First-principles data

| compound | space group | functional | calculated largest eigenvalue gap in the neighborhood of the Fermi level [eV] | calculated highest occupied to lowest unoccupied eigenvalue gap [eV] |
|---|---|---|---|---|
| Bi2 Ge3 O9 | P6_3/m | TASK | 4.941 | 4.941 |
| In1 N6 Sc2 Y3 | Cm | HSE06 | 1.596 | 1.596 |